Computed values

We ran r2SCAN on K14Pb17O24 (space group P1) and found that its formation energy is -1.37 eV per atom.
When Zr2BaSi8N14 (space group P3m1) is calculated with r2SCAN, the magnetic moment is 0.00 μB/atom.
When the HfSr2GeO6 (1 2 1) surface (space group I4/m) is calculated with r2SCAN, the surface energy is 1.46 J/m^2.
When the GaInI4 (1 1 2) surface (space group Pnna) is calculated with r²SCAN+rVV10, the surface energy is 0.16 J/m^2.
We ran PBEsol on AlTa2B6 (space group P6/mmm) and found that its magnetic moment is 0.00 μB/atom.
We ran r²SCAN+rVV10 on Zn3MgO4 (space group Pmn2_1) and found that its calculated density is 5.04 g/cm3, its decomposition energy ΔE_d (compound minus competing phases) is 30 meV per atom and its cohesive energy is 4.26 eV per atom.
We ran r²SCAN+rVV10 on the Cu_i defect in AlSc3Te4Se2 (space group I4_1/amd) (remark: in a cell of 40 atoms) and found that its relaxation volume Ω_rel of an interstitial copper atom is 7.2 Å^3.
We ran r2SCAN on AuFe6Mn2N9 (space group R-3m) and found that its magnetic moment is 0.00 μB/atom.